DFT results

According to HSE06, V_O near the interface of orthorhombic HfO2 with its (100) face on amorphous SiO2 (3.0 Å into orthorhombic HfO2 from interface 2, site bonded to 4 Hf) (remark: one site in one model; a metastable level; this method missed its lab check) has a 0/-1 trap level above the valence band edge of amorphous SiO2 of 5.77 eV, an EC − Et (0/-1, a-SiO2) of 1.70 eV, a trap energy above the o-HfO2 valence band maximum, -1/-2 transition of 5.08 eV, a (-1/-2) CTL below the CBM of orthorhombic HfO2 of 0.95 eV, a -1/-2 trap level above the valence band edge of amorphous SiO2 of 5.49 eV and an EC − Et (-1/-2, a-SiO2) of 1.98 eV.

According to HSE06, H_i near SiO2 on polar-face 4H-SiC (model 3) (1.7 Å into the 4H-SiC from interface 1, the Si face, (0001), of 4H-SiC against SiO2, bonded to 1 C at charge +1, bonded to 3 Si at charge -1) (remark: one site in one model; a metastable level; this method missed its lab check) has a 0/-1 trap level above the valence band edge of amorphous SiO2 of 3.96 eV and an EC − Et (0/-1, a-SiO2) of 3.51 eV.